DFT results

At the PBEsol ΔSCF on r2SCAN geometries level, Al on Zn's site next to N on O's site in InGaZnO4 (space group P2/m) (Ga and Zn ordered in rows, charge 0, on the O site with 2 Ga at 1.89 to 1.90 Å and 2 Zn at 1.99 to 2.34 Å, atom: Ga with 1 N at 1.89 Å and 3 O at 1.89 to 1.90 Å, 1.9 Å from the defect) (remark: such values missed their lab check, which had only other elements) shows a Ga 2p core-level shift (CLS) referenced to the ideal bulk crystal of -0.26 eV.

According to transition-state theory on HSE06-D3(BJ)//r2SCAN+rVV10, methoxo(methyl)bis(methylcyclopentadienyl)hafnium adsorbed on a full inhibitor layer of acetic acid (bound by AcOH + OH* → C2H3O2* + H2O; 3.4 per nm²), less one molecule per cell, on amorphous SiO2 with 4.1 OH per nm² (1.45 nm² cell) (remark: not checked against measurements; one patch of a glass that a learned potential made; the slab has a lower form; with estimated vibrations) has a kB T² d ln k_des/dT for molecular desorption at 250 °C of 1.00 eV, a decadic logarithm of the molecular desorption rate constant in s⁻¹ at 150 °C of 6.8, a decadic logarithm of the molecular desorption rate constant in s⁻¹ at 250 °C of 9.1 and a decadic logarithm of the molecular desorption rate constant in s⁻¹ at 350 °C of 10.7.